Simulation summary

Cd2SnGeP4 (space group I-4)
functional: r2SCAN
remark: signs depend on the cell's orientation
electrons' part of the Pockels coefficient (r63): -4.51 pm/V
electrons' part of the Pockels coefficient (r41): -4.41 pm/V
electrons' part of the Pockels coefficient (r51): 0.56 pm/V
electrons' part of the Pockels coefficient (r13): 0.57 pm/V